Computed values

We ran r2SCAN on Tl3Er (Pm-3m) and found that its imaginary dielectric function ε2 (interband only) at 0.5 eV is 145, its imaginary dielectric function ε2 (interband only) at 0.75 eV is 54, its imaginary dielectric function ε2 (interband only) at 1 eV is 42, its imaginary dielectric function ε2 (interband only) at 1.25 eV is 35, its imaginary dielectric function ε2 (interband only) at 1.5 eV is 26 and its imaginary dielectric function ε2 (interband only) at 2 eV is 15.
We ran r2SCAN on Zn2Pt2LaBa (P-3m1) and found that its imaginary dielectric function ε2 (interband only) at 0.5 eV is 36, its imaginary dielectric function ε2 (interband only) at 0.75 eV is 26, its imaginary dielectric function ε2 (interband only) at 1 eV is 27, its imaginary dielectric function ε2 (interband only) at 1.25 eV is 27, its imaginary dielectric function ε2 (interband only) at 1.5 eV is 26 and its imaginary dielectric function ε2 (interband only) at 2 eV is 12.
We ran r2SCAN on Ni12Sr2P7 (P-6) and found that its imaginary dielectric function ε2 (interband only) at 3 eV is 8.0 and its imaginary dielectric function ε2 (interband only) at 5 eV is 6.6.
We ran r2SCAN on RuNb3Ta2 (Cmmm) and found that its imaginary dielectric function ε2 (interband only) at 0.5 eV is 76, its imaginary dielectric function ε2 (interband only) at 0.75 eV is 51, its imaginary dielectric function ε2 (interband only) at 1 eV is 45, its imaginary dielectric function ε2 (interband only) at 1.25 eV is 40, its imaginary dielectric function ε2 (interband only) at 1.5 eV is 33 and its imaginary dielectric function ε2 (interband only) at 2 eV is 29.
We ran r2SCAN on In (Fmmm) and found that its imaginary dielectric function ε2 (interband only) at 3 eV is 5.3 and its imaginary dielectric function ε2 (interband only) at 5 eV is 1.2.
When PtCoP (P4/nmm) is calculated with r2SCAN, the imaginary dielectric function ε2 (interband only) at 0.5 eV is 53, the imaginary dielectric function ε2 (interband only) at 0.75 eV is 31, the imaginary dielectric function ε2 (interband only) at 1 eV is 22, the imaginary dielectric function ε2 (interband only) at 1.25 eV is 29, the imaginary dielectric function ε2 (interband only) at 1.5 eV is 25 and the imaginary dielectric function ε2 (interband only) at 2 eV is 14.
We ran r2SCAN on CoSi (P21/c) and found that its imaginary dielectric function ε2 (interband only) at 0.5 eV is 7.9, its imaginary dielectric function ε2 (interband only) at 0.75 eV is 19, its imaginary dielectric function ε2 (interband only) at 1 eV is 35, its imaginary dielectric function ε2 (interband only) at 1.25 eV is 27, its imaginary dielectric function ε2 (interband only) at 1.5 eV is 21 and its imaginary dielectric function ε2 (interband only) at 2 eV is 21.
When CoMnCaP2 (I-4m2) is calculated with r2SCAN, the imaginary dielectric function ε2 (interband only) at 3 eV is 9.7 and the imaginary dielectric function ε2 (interband only) at 5 eV is 8.0.
When BiGa5Zn (P4/mmm) is calculated with r2SCAN, the imaginary dielectric function ε2 (interband only) at 3 eV is 8.7 and the imaginary dielectric function ε2 (interband only) at 5 eV is 2.5.
We ran r2SCAN+rVV10 on Eu4As2O (I4/mmm) and found that its imaginary dielectric function ε2 (interband only) at 3 eV is 8.6 and its imaginary dielectric function ε2 (interband only) at 5 eV is 7.3.
We ran r2SCAN on Y5Si2As2 (Cmce) and found that its imaginary dielectric function ε2 (interband only) at 0.5 eV is 32, its imaginary dielectric function ε2 (interband only) at 0.75 eV is 17, its imaginary dielectric function ε2 (interband only) at 1 eV is 14, its imaginary dielectric function ε2 (interband only) at 1.25 eV is 8.7, its imaginary dielectric function ε2 (interband only) at 1.5 eV is 11 and its imaginary dielectric function ε2 (interband only) at 2 eV is 14.
When Mg2Bi (I4/mmm) is calculated with r2SCAN, the imaginary dielectric function ε2 (interband only) at 3 eV is 20 and the imaginary dielectric function ε2 (interband only) at 5 eV is 5.9.
When Sc10Ge3As3 (P-62m) is calculated with r2SCAN, the imaginary dielectric function ε2 (interband only) at 0.5 eV is 41, the imaginary dielectric function ε2 (interband only) at 0.75 eV is 28, the imaginary dielectric function ε2 (interband only) at 1 eV is 19, the imaginary dielectric function ε2 (interband only) at 1.25 eV is 12, the imaginary dielectric function ε2 (interband only) at 1.5 eV is 18 and the imaginary dielectric function ε2 (interband only) at 2 eV is 15.
We ran r2SCAN on AlY2LaO (P4/mmm) and found that its imaginary dielectric function ε2 (interband only) at 0.5 eV is 3.3, its imaginary dielectric function ε2 (interband only) at 0.75 eV is 16, its imaginary dielectric function ε2 (interband only) at 1 eV is 22, its imaginary dielectric function ε2 (interband only) at 1.25 eV is 21, its imaginary dielectric function ε2 (interband only) at 1.5 eV is 28 and its imaginary dielectric function ε2 (interband only) at 2 eV is 19.
When Ba2Cu2Ga (R-3m) is calculated with r2SCAN+rVV10, the imaginary dielectric function ε2 (interband only) at 0.5 eV is 43, the imaginary dielectric function ε2 (interband only) at 0.75 eV is 28, the imaginary dielectric function ε2 (interband only) at 1 eV is 23, the imaginary dielectric function ε2 (interband only) at 1.25 eV is 16, the imaginary dielectric function ε2 (interband only) at 1.5 eV is 12 and the imaginary dielectric function ε2 (interband only) at 2 eV is 8.7.
We ran r2SCAN on Al2RuMn (P4/mmm) and found that its imaginary dielectric function ε2 (interband only) at 0.5 eV is 16, its imaginary dielectric function ε2 (interband only) at 0.75 eV is 16, its imaginary dielectric function ε2 (interband only) at 1 eV is 17, its imaginary dielectric function ε2 (interband only) at 1.25 eV is 25, its imaginary dielectric function ε2 (interband only) at 1.5 eV is 29 and its imaginary dielectric function ε2 (interband only) at 2 eV is 19.
We ran r2SCAN on Ta3CP (Cmcm) and found that its imaginary dielectric function ε2 (interband only) at 0.5 eV is 104, its imaginary dielectric function ε2 (interband only) at 0.75 eV is 56, its imaginary dielectric function ε2 (interband only) at 1 eV is 38, its imaginary dielectric function ε2 (interband only) at 1.25 eV is 31, its imaginary dielectric function ε2 (interband only) at 1.5 eV is 27 and its imaginary dielectric function ε2 (interband only) at 2 eV is 15.
When CaAu2ZnGa (I-4m2) is calculated with r2SCAN, the imaginary dielectric function ε2 (interband only) at 0.5 eV is 77, the imaginary dielectric function ε2 (interband only) at 0.75 eV is 38, the imaginary dielectric function ε2 (interband only) at 1 eV is 39, the imaginary dielectric function ε2 (interband only) at 1.25 eV is 24, the imaginary dielectric function ε2 (interband only) at 1.5 eV is 18 and the imaginary dielectric function ε2 (interband only) at 2 eV is 14.
When Cu5Pt5Y2 (Pmmm) is calculated with r2SCAN, the imaginary dielectric function ε2 (interband only) at 3 eV is 11 and the imaginary dielectric function ε2 (interband only) at 5 eV is 4.6.
We ran r2SCAN on Zn9Au2Y (I41/amd) and found that its imaginary dielectric function ε2 (interband only) at 3 eV is 17 and its imaginary dielectric function ε2 (interband only) at 5 eV is 4.3.
We ran r2SCAN+rVV10 on BaAg2SbTe4 (I222) and found that its imaginary dielectric function ε2 (interband only) at 3 eV is 11 and its imaginary dielectric function ε2 (interband only) at 5 eV is 7.8.
We ran r2SCAN on BaAu4Sn6 (P-6m2) and found that its imaginary dielectric function ε2 (interband only) at 3 eV is 12 and its imaginary dielectric function ε2 (interband only) at 5 eV is 3.9.
When ordered ZrSb0.5As0.5 (R3m) is calculated with r2SCAN, the imaginary dielectric function ε2 (interband only) at 0.5 eV is 55, the imaginary dielectric function ε2 (interband only) at 0.75 eV is 50, the imaginary dielectric function ε2 (interband only) at 1 eV is 34, the imaginary dielectric function ε2 (interband only) at 1.25 eV is 27, the imaginary dielectric function ε2 (interband only) at 1.5 eV is 24 and the imaginary dielectric function ε2 (interband only) at 2 eV is 21.
When SnAu3Sc4 (R-3m) is calculated with r2SCAN, the imaginary dielectric function ε2 (interband only) at 0.5 eV is 96, the imaginary dielectric function ε2 (interband only) at 0.75 eV is 25, the imaginary dielectric function ε2 (interband only) at 1 eV is 17, the imaginary dielectric function ε2 (interband only) at 1.25 eV is 13, the imaginary dielectric function ε2 (interband only) at 1.5 eV is 10 and the imaginary dielectric function ε2 (interband only) at 2 eV is 9.7.
When AgRuLa2 (P4/mmm) is calculated with r2SCAN, the imaginary dielectric function ε2 (interband only) at 0.5 eV is 52, the imaginary dielectric function ε2 (interband only) at 0.75 eV is 31, the imaginary dielectric function ε2 (interband only) at 1 eV is 29, the imaginary dielectric function ε2 (interband only) at 1.25 eV is 27, the imaginary dielectric function ε2 (interband only) at 1.5 eV is 20 and the imaginary dielectric function ε2 (interband only) at 2 eV is 21.
When Y8As3PS4 (R-3m) is calculated with r2SCAN, the imaginary dielectric function ε2 (interband only) at 3 eV is 5.6 and the imaginary dielectric function ε2 (interband only) at 5 eV is 7.3.
We ran r2SCAN on Rh2YLaGe4 (Immm) and found that its imaginary dielectric function ε2 (interband only) at 0.5 eV is 48, its imaginary dielectric function ε2 (interband only) at 0.75 eV is 36, its imaginary dielectric function ε2 (interband only) at 1 eV is 27, its imaginary dielectric function ε2 (interband only) at 1.25 eV is 21, its imaginary dielectric function ε2 (interband only) at 1.5 eV is 18 and its imaginary dielectric function ε2 (interband only) at 2 eV is 14.
When NiTh2B10 (Pbam) is calculated with r2SCAN, the imaginary dielectric function ε2 (interband only) at 3 eV is 9.8 and the imaginary dielectric function ε2 (interband only) at 5 eV is 10.
When Ga2In6Ba (P4/mmm) is calculated with r2SCAN, the imaginary dielectric function ε2 (interband only) at 0.5 eV is 157, the imaginary dielectric function ε2 (interband only) at 0.75 eV is 84, the imaginary dielectric function ε2 (interband only) at 1 eV is 52, the imaginary dielectric function ε2 (interband only) at 1.25 eV is 48, the imaginary dielectric function ε2 (interband only) at 1.5 eV is 46 and the imaginary dielectric function ε2 (interband only) at 2 eV is 28.
We ran r2SCAN on ZnAu4Mg2Ca (R-3m) and found that its imaginary dielectric function ε2 (interband only) at 3 eV is 7.9 and its imaginary dielectric function ε2 (interband only) at 5 eV is 3.2.
When Sn6IrY2 (Cmmm) is calculated with r2SCAN, the imaginary dielectric function ε2 (interband only) at 3 eV is 16 and the imaginary dielectric function ε2 (interband only) at 5 eV is 9.0.
We ran r2SCAN on Ir3Ni7Si4 (C2/m) and found that its imaginary dielectric function ε2 (interband only) at 0.5 eV is 64, its imaginary dielectric function ε2 (interband only) at 0.75 eV is 44, its imaginary dielectric function ε2 (interband only) at 1 eV is 37, its imaginary dielectric function ε2 (interband only) at 1.25 eV is 33, its imaginary dielectric function ε2 (interband only) at 1.5 eV is 29 and its imaginary dielectric function ε2 (interband only) at 2 eV is 24.